Calculated properties

Within DFT-r2SCAN, the (11-1) surface of NaMg16Zn15HTe31 (Cm) is found to have a γ_surf of 0.31 J/m2.